First-principles data

Calculations on IrRhCu6 (P-6m2) (+0.8% biaxial strain in the (0001) plane) with PBEsol yield an out-of-plane strain normal to (0001) of -0.612 %.

Calculations on trigonal Mo2STe3 (P3m1, no. 156) (+1% isotropic strain within the (0001) plane) with rev-vdW-DF2 yield an out-of-plane strain normal to (0001) of -0.498 %.

With PBE, we obtain for rhombohedral Sn3GeSi (R3m, no. 160) (-3% isotropic strain within the (0001) plane) an out-of-plane strain normal to (0001) of 1.865 %.

With PBE, we obtain for rhombohedral Cd2SnGeO6 (R3, no. 146) (+2.4% isotropic strain within the (0001) plane) an out-of-plane strain normal to (0001) of -2.065 %.